crystal, space group, functional, average volume per atom [Å³/atom]
Ba2PtCuSb2, Amm2, DFT (r2SCAN), 30